Computed values

Task: estimate the r2SCAN meta-GGA result for Lu$_2$Co$_2$AlSi$_3$ [Cm].
Answer: formation energy -0.67 eV/atom

Q: What does HSEsol give for CsInSn2Te6 [P1]?
A: The net magnetic moment is 0.00 μB/atom.